First-principles data

Task: estimate the scalar-relativistic Hartree-Fock result for a free pair of neutral manganese and rubidium atoms (lowest state found, referenced to the free atoms) (remark: not checked against measurements).
Answer: potential energy of interaction with the atoms 3.25 Å apart 0.491 eV and potential energy of interaction with the atoms 3.5 Å apart 0.256 eV

Task: estimate the r2SCAN with HSE06 band edges + a polaron self-interaction correction result for a Na-on-Al substitution (Na$_{Al}$) in ordered In$_{0.125}$Al$_{0.875}$N (Cm, monoclinic) (ordered-alloy cell, site 2a, N coordination number 4, mean interatomic distance to these N atoms 1.91 Å).
Answer: zero-phonon energy for electron capture at a centre of charge -1 2.51 eV, Franck–Condon shift for electron capture at charge -1 0.63 eV, ⟨ħω⟩ (e⁻ capture, initial q = -1) 73 meV, lower-bound estimate of the Huang–Rhys parameter S for electron trapping in charge state -1 8.6, classical CC-diagram barrier to nonradiative electron trapping by a defect of charge -1 1.41 eV and photoluminescence linewidth at 300 K for recombination of a conduction-band electron with the defect in charge state -1 0.53 eV